Computed values

compound & space group & system & method & result & experimental value \\
\hline
Os₂Ga₅Si & No. 35 & (110) facet & r2SCAN & E_vac − E_F 4.41 eV & - \\
Na₂SiO₃ (sodium metasilicate) & No. 36 & - & HSE06 & total magnetic moment per atom 0.00 μ_B/atom & - \\
Cs₄Ta₂Ni₃Zn₂As₇ & No. 6 & - & r²SCAN+rVV10 & calculated band-gap energy 0.00 eV & - \\
LiBe₂BO₄ & No. 31 & - & r2SCAN & formation enthalpy -2.76 eV per atom & - \\
SrY₂Ge₂Te & No. 59 & - & r2SCAN & formation enthalpy -1.16 eV per atom & - \\
Li₂Si₄O₉ (lithium tetrasilicate) & No. 26 & - & HSE06 & calculated E_g (direct) 7.29 eV & - \\
LiIr2Ge & Fm-3m & - & r2SCAN & formation enthalpy -0.43 eV per atom & - \\
BiO2 & C2/c & (110) surface & r2SCAN & E_surf 0.65 J/m² & - \\
K2LuHfO3N & Pnma & (001) surface & r²SCAN+rVV10 & semilocal ionization energy 1.95 eV; semilocal electron affinity χ = E_vac − E_C -1.25 eV & - \\
RaB6 & Pm-3m & - & the study of doping limits (r²SCAN+rVV10, against HSE06's band edges) & lowest Fermi level attainable by p-type doping, referenced to the VBM -1.28 eV; n-type dopability limit below the conduction-band minimum (CBM) -2.92 eV & - \\
SiBrCl & No. 63 & (100) facet & r²SCAN+rVV10 & E_surf 0.04 J/m² & - \\
K₂CaSiO₄ & No. 29 & - & r2SCAN & average volume per atom 16.2 Å³ per atom & - \\
CsCuPd3Se4 & P3m1 & - & r²SCAN+rVV10 & total magnetic moment per atom 0.00 μ_B/atom & - \\
Nb2C & Fd-3m & - & r2SCAN & calculated band-gap energy 0.00 eV & NbC0.5 (alloy, orthorhombic): band gap 0 eV (a metal, no gap) \\
BaGe6N8 & Imm2 & - & r2SCAN & shear modulus G 78 GPa; Young's modulus of elasticity 196 GPa & - \\
Ca₃Bi₂Fe₂O₉ & No. 36 & - & r2SCAN & formation enthalpy -2.14 eV per atom & - \\
Zn₄In₃Ga₃As₆Te₄ & No. 1 & - & r²SCAN+rVV10 & density ρ 5.60 g/cm3; formation energy with respect to competing phases 38 meV atom⁻¹; cohesive energy E_c 3.02 eV per atom & - \\
NiPd2Te3Se3 & P31m & - & r²SCAN+rVV10 & bulk modulus K 67 GPa & - \\
BiTcO5 & P-1 & - & r²SCAN+rVV10 & shear modulus G 14 GPa; Young's modulus of elasticity 36 GPa & - \\
Th3Ni3As4 & I-43d & - & r²SCAN+rVV10 & shear modulus G 75 GPa; Young's modulus of elasticity 189 GPa & - \\
BaCu₂O₄ & No. 127 & - & r²SCAN+U & calculated E_g (direct) 1.50 eV & - \\
Ni₂BeGe & No. 225 & - & r2SCAN & formation enthalpy -0.28 eV per atom & - \\
NaMgSCl & Pnma & - & SCAN & formation enthalpy -1.79 eV per atom & - \\
Mn(SO4)2 & P-3 & - & r²SCAN+U+rVV10 & energy of exfoliation 14.7 meV Å⁻² & - \\
KBa₇Cu₄(AsO₄)₇(SO₄) & No. 6 & - & r²SCAN+U & total magnetic moment per atom 0.00 μ_B/atom & - \\
Y6Ir17 & P-6m2 & - & r2SCAN & average volume per atom 17.9 Å³ per atom & - \\
Pt₃GaGe₅ & No. 31 & (001) facet & r2SCAN & E_surf 1.05 J/m² & - \\
TlY(C₂O₄)₂·4H₂O & No. 88 & - & r2SCAN & formation enthalpy -1.41 eV per atom & - \\
Li₃Mg₆HfTaO₁₂ & No. 22 & - & r2SCAN & density ρ 5.23 g/cm3; cohesive energy E_c 5.69 eV per atom & - \\
Mg2SI2 & P-3m1 & - & r²SCAN+rVV10 & total magnetic moment per atom 0.00 μ_B/atom & - \\
YGeTe & P-3m1 & - & vdW-DF3-opt2 & total magnetic moment per atom 0.00 μ_B/atom & - \\
ZnAl₂SnSb₄ & No. 82 & - & G0W0 with spin-orbit coupling & calculated band-gap energy 0.76 eV & - \\